First-principles data

formula & space group & case & theory & result \\
\hline
InPS$_{2}$Se$_{2}$ & No. 1 & - & r²SCAN & polycrystalline shear modulus in the Voigt-Reuss-Hill approximation 12.35 GPa; VRH Young's modulus 30.92 GPa; isotropic Poisson ratio (VRH) 0.252; polycrystalline P-wave velocity 3.138 km/s; transverse wave speed c$_{T}$ in a polycrystalline solid 1.806 km/s \\
Au$_{2}$MgGeS$_{2}$Se$_{2}$ & No. 5 & - & HSE12 & calculated direct gap E$_{g}$,dir 2.329 eV \\
Sc$_{2}$S$_{2}$Te & No. 71 & +4.5% (100) biaxial strain, out-of-plane dimension fixed & PET-OMAD-S (machine-learned potential) & elastic strain energy 34.97 meV atom⁻¹; average in-plane stress (tensile positive) 4.607 GPa \\
Pd$_{2}$ZrYSb$_{2}$ & No. 164 & - & MACE-MPA-0 (machine-learned potential) & polycrystalline shear modulus in the Voigt-Reuss-Hill approximation 35.69 GPa; VRH Young's modulus 95.57 GPa; C11 185.7 GPa; C12 92.22 GPa; C13 76.09 GPa; C33 96.26 GPa \\
ZnZr$_{2}$N & No. 63 & - & r²SCAN & N(E) within ~0.2 eV of E$_{F}$ 0.449 states/eV per atom \\
Li$_{6}$OTe$_{2}$ & No. 164 & - & r²SCAN & E$_{f}$ -1.38 eV atom⁻¹ \\
ordered GeS0.25Se0.25Te0.5 & R3m & at p = 4.5 GPa & PET-MAD-S 1.6 (machine-learned potential) & V/N 22.5 Å^3/atom \\
Ba$_{2}$KSbO & No. 123 & - & SCAN & V/N 30.7 Å^3/atom \\